SnSiGe₂ [P4̄m2] by SCAN => energy of mixing from SiGe and SnGe in the F-43m structure 49.05 meV/atom